Calculated properties

When Hf₂Ti₃Rh [No. 166] is calculated with PBEsol, the electron-phonon resistivity at 300 K is 72.6 μΩ·cm.